First-principles data

- Ti2Co3Cu in R-3m: PBEsol bulk modulus B 193 GPa
- MgHg3S3Te in Pmn21: PBEsol bulk modulus B 53 GPa
- Hg4CdSe2Te3 in Imm2: SOGGA bulk modulus B 47 GPa
- RbLiSnCl6 in P312: PBEsol bulk modulus B 14 GPa
- Cd5ZnS4Se2 in Pmm2: PBEsol bulk modulus B 60 GPa
- K3HF2 in Immm: PBEsol bulk modulus B 26 GPa
- YCr2Ga2C in P4/mmm: PBEsol bulk modulus B 158 GPa
- Ti3Se5S in P31m: rVV10 bulk modulus B 39 GPa
- Sr5CaMg2Ag4 in I4/mmm: SevenNet-l3i5 (machine-learned potential) bulk modulus B 24 GPa
- YPdAu4 in F-43m: PET-MAD-S 1.6 (machine-learned potential) bulk modulus B 132 GPa
- Ba4Se2BrCl3 in Cm: PBEsol bulk modulus B 33 GPa
- VAu in P4/mmm: PBEsol bulk modulus B 202 GPa
- hcp rhenium: PBEsol bulk modulus B 401 GPa [lab value: bulk modulus = 372 GPa (300 K)]
- Al2CO in I-42d: PBEsol bulk modulus B 159 GPa
- ZrRh2Li in P4/mmm: HSE06 bulk modulus B 154 GPa
- AgCdAsO4 in I-4: PBEsol bulk modulus B 37 GPa